{"compound": "PbSbAsO6", "space_group": "P-31c", "method": "HSE06@PBE", "calculated band gap [eV]": 3.2}
{"compound": "PtHfS4", "space_group": "P2/m", "method": "PBE+D3(BJ)", "me* [mₑ]": 0.44}
{"compound": "MoZrS4", "space_group": "P-6m2", "method": "rev-vdW-DF2", "E_f [eV per atom]": -1.2}
{"compound": "ordered ZnS0.75Te0.25", "space_group": "P3m1", "method": "r2SCAN+D3(BJ)", "atomic volume [Å3/atom]": 21}
{"compound": "PdPt3GeSi3", "space_group": "Pm", "system": "+2% strain along the [010] axis, no transverse cell relaxation", "method": "PBE", "calculated band gap [eV]": 0.0}
{"compound": "MoHfAg2F12", "space_group": "Cmmm", "system": "+2% uniaxial strain parallel to [010]", "method": "PBE0", "remark": "doubtful: the step to a band edge, which was taken from another method's bands, may not hold here", "calculated minimum vertical band gap [eV]": 1.515}
{"compound": "ordered In0.5Ga0.5S0.5Se0.5", "system": "2D sheet", "method": "CHGNet 0.3.0 (machine-learned potential)", "remark": "without LO-TO splitting", "top zone-centre optical mode [cm^-1]": 243}
{"compound": "InSc2YN4", "space_group": "I-4m2", "system": "biaxially strained by +2% in the (001) plane", "method": "PBE", "remark": "doubtful", "direction-averaged optical dielectric constant": 10.44, "direction-averaged n(0)": 3.231}